Crystal & Space group & System & Method & Remark & Result \\
\hline
Mg$_2$Zr$_4$Pt$_4$Sn$_5$ & R3m & - & r²SCAN & - & rigidity modulus 55 GPa; Young's modulus (Y) 141 GPa \\
K$_4$MgP$_{14}$ & P1 & without spin polarization & r²SCAN & - & density 1.95 g/cc; cohesive energy 3.18 eV/atom \\
IrPdPt & P4/nmm & - & r2SCAN+rVV10 & - & mean interband contribution to Im ε between 800 and 2500 nm 102.1; mean absorption cross section per unit volume of a small sphere in water at wavelengths from 700 to 1350 nm 1.5 μm² per μm³; mean absorption cross section per unit volume of a small sphere in water at wavelengths from 400 to 700 nm 9.1 μm² per μm³ \\
MgZnAsI & P-3m1 & temperature: 300 & Boltzmann equation in r2SCAN+rVV10 & - & average lattice thermal conductivity at 300 K from the Boltzmann transport equation with r2SCAN 2.05 W m-1 K-1; minimum over directions of the lattice thermal conductivity κ$_l$ at 300 K from r2SCAN Boltzmann transport 0.66 W m-1 K-1; ratio of κ$_L$ in the most conductive direction to that in the least conductive at 300 K (Boltzmann transport, r²SCAN) 4.12; average frequency-normalised phonon linewidth at 300 K (Boltzmann transport, r2SCAN) 4.36 %; coherence fraction κ$_C$/(κ$_P$ + κ$_C$) at 300 K from r2SCAN BTE calculations 9.47 % \\
Nd2CdTe4 & Fd-3m & temperature: 300 & Boltzmann equation in PET-OMat, on a structure that the potential relaxed and DFT didn't & - & direction-averaged lattice thermal conductivity at 300 K from the phonon BTE with a machine-learning interatomic potential 1.23 W m-1 K-1; lattice contribution to the thermal conductivity at 300 K, maximum over all directions (Boltzmann transport, machine-learnt potential) 1.23 W m-1 K-1; smallest principal value of the MLIP-based BTE lattice thermal conductivity tensor at 300 K 1.23 W m-1 K-1; κ$_{ph}$ anisotropy ratio (max/min, 300 K, MLFF + BTE) 1.00; isotopically pure mean κ$_L$ at 300 K (MLIP, BTE) 1.24 W m-1 K-1; mean relative phonon linewidth at 300 K (BTE, machine-learning potential) 2.94 % \\
MgCuGe & P4/nmm & - & PBEsol & - & net spin moment 0.00 μ_B/atom \\
Cs2MgTe2 & Ibam & gap: HSE06, wavelength: 248, period: 100, width: 30, height: 150 & an index that was given by hand & with an index that was given by hand & WGP extinction ratio at 248 nm 58.8 dB; optical transmission through the wire-grid polarizer (WGP) at 248 nm 40 %; film refractive index at 248 nm 2.82; film extinction coefficient at 248 nm 1.60 \\
MnCu & P4/nmm & - & r²SCAN & - & ΔE$_f$ -0.06 eV/atom \\